DFT results

## Be2NiN2 [P-3m1, No. 164]
DFT-PBE results
E_form: -0.5 eV/atom

## Nd5Tl3 [I4/mcm, No. 140]
DFT-PBE results
E_form: -0.3 eV/atom

## LiVO2 [Fd-3m, No. 227]
DFT-r2SCAN results
E_form: -2.5 eV/atom

## Li3Al3Se4S2 [Fdd2, No. 43]
r2SCANh results
E_form: -1.4 eV/atom

## KPbF3 [R3c, No. 161]
HSE06+D3 results
E_form: -2.6 eV/atom

## BaTeS [Cmcm, No. 63]
DFT-PBE results
E_form: -1.3 eV/atom

## RuPSe [P21/c, No. 14]
DFT-PBEsol results
E_form: -0.7 eV/atom

## Mg2NiO3 [Immm, No. 71]
r2SCAN+U results
E_form: -2.5 eV/atom

## Cr7V3O16 [P1, No. 1]
r2SCAN+U results
E_form: -2.4 eV/atom

## MnPO4 [Pnma]
r2SCAN+U+rVV10 results
E_form: -2.3 eV/atom

## Pb2P2O7 [C2/m]
DFT-PBE results
E_form: -1.9 eV/atom

## Ba2Fe5O8(BO3) [P3, No. 143]
DFT-r2SCAN results
E_form: -2.2 eV/atom

## HgAsO3 [P-31m, No. 162]
r2SCAN+D4 results
E_form: -1.1 eV/atom

## Ag3CuF5 [P4/mbm]
DFT-r2SCAN results
E_form: -1.4 eV/atom

## Cs2HfTe3 [Cmcm, No. 63]
DFT-PBE results
E_form: -1.0 eV/atom

## AgF4 [P21/c]
DFT-PBE results
E_form: -0.8 eV/atom